First-principles data

Task: estimate the DFT-PBE result for the (11-20) surface of TaNbC2 in P-6m2 (7.3 Å film) (remark: doubtful: it includes the strain energy of another functional's geometry).
Answer: surface energy per unit area 2.31 J/m2

Task: estimate the DFT-PBEsol result for neutral V_Cd in Cd1 Pb1 Se2 in R-3m (vs. pure elements, 28 atoms/cell).
Answer: energy of formation 1.84 eV

Q: What does DFT-r2SCAN give for the Ru2 Ti1 W1(110) surface in P4/mmm (film thickness 8.4 Å)?
A: The N(E) within ~0.2 eV of EF is 0.826 states/eV per atom.

Task: estimate the DFT-PBEsol result for Mg2 O6 Si1 Sn1 in R3.
Answer: average ε∞ 3.581, long-wavelength refractive index n∞ averaged over polarisation directions 1.892 and optical birefringence (extraordinary minus ordinary) -0.107

Task: estimate the DFT-PBE result for neutral V_S (site 3 of 4) in S5 Se2 Sn4 Te1 in Cm (calculated in a cell of 24 atoms).
Answer: mean radial shift ⟨Δr⟩ of the defect's first neighbours (negative if inward) 0.093 angstrom and maximum change in position of a host atom 0.518 angstrom

Q: What does DFT-PBEsol give for G-phase Mn6Ni16Ge7?
A: The a is 11.18 angstrom.
In experiments on Mn6Ni16Ge7 (Fm-3m), a = 11.41 Å (Mg6Cu16Si7 type, x-ray diffraction).

Q: What does DFT-PBE give for the K2PtCl6-type Rb2TiCl6(111) surface (film thickness 5.9 Å)?
A: The electron affinity (EA) is 4.47 eV.

Task: estimate the DFT-PBE result for neutral V_In (site 3 of 4) in In4 P3 Sb1 in P3m1 (calculated in a cell of 32 atoms) (remark: doubtful: the moment doesn't fit the electron count, so bands are partly filled on this k-mesh).
Answer: total spin magnetic moment of the cell 1.148 μB and largest atomic spin magnetic moment 0.319 μB

Q: What does DFT-PBE give for the scheelite-type ZrSiO4(001) surface (film thickness 5.3 Å)?
A: The valence band maximum below the vacuum level is 7.34 eV.

Task: estimate the DFT-PBE result for CoAgAl4 in R-3m.
Answer: mean atomic volume 17.1 Å^3/atom

Task: estimate the DFT-PBEsol result for La_Y in cubic Laves phase YRh2 (12.5% La substitution).
Answer: N(E) within ~0.4 eV of EF 0.710 states/eV per atom

Task: estimate the SevenNet-l3i5 (machine-learned potential) result for the γ-CuI(110) surface (film thickness 14.8 Å).
Answer: surface energy per unit area 0.10 J/m2